WC run on Cd2ZnS2Se (space group I-4m2, No. 119) finished: computed Eg^dir = 0.843 eV
LDA run on AlGaAs2 (space group Cm), (010) surface, 7.9 Å film finished: computed Eg^dir = 1.648 eV
PBEsol run on Ca4CTeI2(010) surface (space group C2/m, No. 12), d_slab = 4.2 Å finished: computed Eg^dir = 1.471 eV
HSE06@PBE run on In2GaP3 (space group I-4m2), (100) surface, 6.1 Å film finished: computed Eg^dir = 1.539 eV